Simulation summary

| formula | system | method | remark | ground-state QTAIM charge of Ni [e] | QTAIM charge of Ni in the presence of the core hole, including the hole's charge [e] |
|---|---|---|---|---|---|
| bare NiAl(110) surface | surface Ni atom (bonded to 6 Al and 4 Ni, and to O of the adsorbate; 0.1 Å below the adsorbate-free surface's top heavy atom) beside adsorbed atomic O, coverage 1.08 per nm² | r2SCAN on r2SCAN+rVV10 geometries | - | -1.12 | -0.48 |
| clean NiSi(010) (Pnma setting, b the shortest axis) | surface Ni atom (bonded to 4 Si, and to Cl of the adsorbate; 0.2 Å above the adsorbate-free surface's top heavy atom) beside reacted GaCl3 (split into Cl2Ga (on Ni and Si) and Cl (on Si)), coverage 0.89 per nm² | r2SCAN on r2SCAN+rVV10 geometries | the thin slab distorts; the surface is metastable, as it has a lower form; other products may be lower | -0.34 | 0.01 |